formula	space group	system	theory	remark	theoretical band gap without the fault [eV]
GaN	P6$_{3}$mc	(0001) I2 intrinsic stacking fault, in-plane biaxial strain of −2% (negative = compressive), periodic array with 47 Å spacing	TASK on r²SCAN geometries	not checked against measurements	3.169
ZnO	P63mc	inversion domain boundary of the type IDB* on (10-10), under 2% compressive biaxial strain in the plane, repeated every 32 Å	r2SCAN	not checked against measurements	1.257
AlAs	F-43m	(111) coherent twin boundary, rotational twin, 3% out-of-plane tensile strain, constant-stress energetics (work against the stress included), periodic array with 34 Å spacing	HSE06 on r²SCAN geometries	not checked against measurements	2.033
BN	F-43m	extrinsic stacking fault (ESF) on (111), periodic images 52 Å apart	HSE06 on r²SCAN geometries	-	5.789
ZnS	P63mc	inversion domain boundary of the type IDB* on (11-20), after sliding sideways from the ideal structure, repeated every 30 Å	r2SCAN	not checked against measurements	2.784
InP	F-43m	antiphase boundary on (110), after sliding sideways from the ideal structure, under 2% tensile biaxial strain in the plane, repeated every 29 Å	r2SCAN	not checked against measurements	0.722
GaP	F-43m	(111) coherent twin boundary, twinned by rotation, not reflection, normal strain −3%, stress held constant and its work counted, boundary recurring every 34 Å	r2SCAN	not checked against measurements	1.576
GaSb	F-43m	intrinsic-type stacking fault on the (111) plane, periodic images 50 Å apart	HSE06 on r²SCAN geometries	-	0.764
InSb	F-43m	extrinsic stacking fault (ESF) on (111), periodic images 49 Å apart	HSE06 on r²SCAN geometries	the cell has little or no gap	0.251
SiC	P6$_{3}$mc	(0001) triple Shockley stacking fault with Zhdanov notation (9,3), 6H polytype, Zhdanov symbol read towards the Si-terminated face, fault-fault separation of 60 Å	TASK on r²SCAN geometries	not checked against measurements	2.715
BAs	F-43m	coherent twin boundary on (111), a rotation twin, repeated every 36 Å	HSE06 on r²SCAN geometries	not checked against measurements	1.827